Within hybrid DFT (HSE06), tetragonal ScSnTe (P4/nmm, #129) (at 1 gigapascals) is found to have a density of states N(E) averaged over approximately EF ± 0.2 eV of 0.351 states/eV per atom. tetragonal CaAgZnSi₂ (I-4m2, #119) was studied in DFT (LDA), where its density of states N(E) averaged over approximately EF ± 0.2 eV equals 0.200 states/eV per atom, its GH equals 50.42 GPa, its aggregate Young's modulus Y (VRH) equals 127.5 GPa, its c11 equals 156.8 GPa, its c12 equals 40.36 GPa and its c13 equals 60.42 GPa. cubic Sc₂PdAg (Fm-3m, #225) was studied in DFT (PBEsol), where its compression modulus equals 108 GPa. Within r2SCAN-L, tetragonal Ta₂W₅ (I4/mmm, #139) is found to have a density of states N(E) averaged over approximately EF ± 0.2 eV of 0.405 states/eV per atom.